Calculated properties

Bi3SbTe6 [R-3m], interstitial O atom, an ordered alloy; HSE06 hybrid DFT; d_min(O–Sb), q = 0 2.00 Å; d_min(O–Sb), q = -2 2.06 Å